Formula, Symmetry, Case, Theory, Result
Au4In3Sb3, "P3m1, no. 156", -, r2SCAN, magnetic moment per atom 0.00 μB per atom
Ru3Ta, "Pm-3m, no. 221", -, r2SCAN, elongation of the equilibrium crystal shape 1; flatness of the Wulff polyhedron 1; percentage of total facet area from the dominant form in the equilibrium morphology 53 %; weighted surface energy γ̄ (Wulff shape) 2.69 J m⁻²; E_f of a 5 nm nanoparticle 0.106 eV per atom; ECS sphericity 0.95
PtSe2Tl6, "R-3, no. 148", -, r2SCAN+rVV10, mean atomic volume 29.1 Å³ per atom
Lu2O10Rb2Ti3, "P2_1/c, no. 14", -, r2SCAN, mean atomic volume 13.0 Å³ per atom
Li4Mo3S5, P-1, -, r2SCAN, incompressibility 54 GPa
ordered Hf0.5Zr0.5PdAu2, "P2/c, no. 13", -, r2SCAN, density ρ 15.20 g/cc; E_hull (compound itself excluded from the hull) -1 meV atom⁻¹; cohesive energy of the solid 4.90 eV per atom; N(EF) 0.41 per eV per atom
AgHgMgS4Tl, "I-4, no. 82", -, r2SCAN, magnetic moment per atom 0.00 μB per atom
F3K3NbO3Tl, "I4mm, no. 107", -, r2SCAN+rVV10, density ρ 4.61 g/cc; cohesive energy of the solid 4.79 eV per atom
B3HfW2, "Cmcm, no. 63", -, r2SCAN, incompressibility 303 GPa
HRa3, "P6_322, no. 182", (10-10) surface, RPBE, E_ads(N) from RPBE -0.64 eV
O4Rb3Ta, "Pnma, no. 62", point defect H_{i}, "r2SCAN, against HSE06's band edges", "donor CTL below the CB minimum 1.35 eV; acceptor ionization energy 3.81 eV; deepest defect energy level (above the VBM or below the CBM, whichever is closer) 1.35 eV; ΔE_form(H_i, q = +1, EF = E_VBM) for a H2 gas reservoir -2.28 eV"
CeTh7O16, Fm-3m, -, HSE06, calculated electronic band gap 3.61 eV
Ac2AuRb3S4, "P2_1/c, no. 14", "neutral point defect V_{S}, S-rich conditions", r2SCAN, defect formation energy 5.15 eV
BaCu2NiSr, "Cmcm, no. 63", "(010) surface, spin polarisation off", r2SCAN, γ_surf 0.19 J m⁻²
K18Ni10Sn11O40, P1, neutral Sn vacancy, r2SCAN+U, vacancy-induced Δμ_tot -2 μB
ZrNiGe, Pnma, "(101) surface, no spin", r2SCAN+rVV10, γ_surf 2.15 J m⁻²
AgGeBr3·H2O, Cc, -, HSE06, E_f -0.71 eV per atom
C8CsTe, "P2_1/c, no. 14", (100) surface, r2SCAN+rVV10, γ_surf 0.11 J m⁻²
In2O7Ti2, "Fd-3m, no. 227", -, PBEsol, mean atomic volume 11.1 Å³ per atom
Sr2VO4, I4/mmm, -, r2SCAN+U, rigidity modulus 78 GPa; Young's modulus (Y) 196 GPa
CaGeLu2Rh2Si2, "Cmc2_1, no. 36", (021) surface, r2SCAN, γ_surf 1.36 J m⁻²
O3ScTi, "R-3, no. 148", -, r2SCAN+U, incompressibility 195 GPa
MoNRe, "Pnnm, no. 58", -, r2SCAN, density ρ 14.09 g/cc; cohesive energy of the solid 6.29 eV per atom; N(EF) 0.279 per eV per atom
CoGe2Sr, "Cmcm, no. 63", (001) surface, r2SCAN, γ_surf 0.91 J m⁻²